DFT results

Task: estimate the r2SCAN + SOC result for SrB2C2 (space group I4/mcm) (remark: The undoped crystal's own electrons and holes change the coefficient by 10 μV/K or more up to 10¹⁸ per cm³ at 600 K and up to 10¹⁹ at 900 K, and the second set's often at heavier doping and lower temperature too. Those values hang on the gap, and on giving electrons and holes the same relaxation time. r2SCAN usually makes a gap too narrow. HSE06 gives these bands a gap of 0.85 eV).
Answer: intrinsic carrier density at 300 K 9.8e+14 cm⁻³, intrinsic carrier density at 600 K 6.1e+17 cm⁻³ and intrinsic carrier density at 900 K 7.3e+18 cm⁻³